Sn2As2Se5 (space group P-3m1), +3% shear strain between [1-100] and [0001]
functional: HSE06+D3
mean nearest-neighbour (NN) spacing: 2.723 Å
shortest Sn–neighbor distance in the first coordination shell: 2.899 Å
d_max from Sn to its first coordination shell: 2.959 Å

MnCu₄In₃ (space group #156), with the lattice vectors of AgCu₄In₃
functional: r2SCAN
mean nearest-neighbour (NN) spacing: 2.645 Å
mean distance d_avg of the 12 nearest atoms from the Mn site: 2.821 Å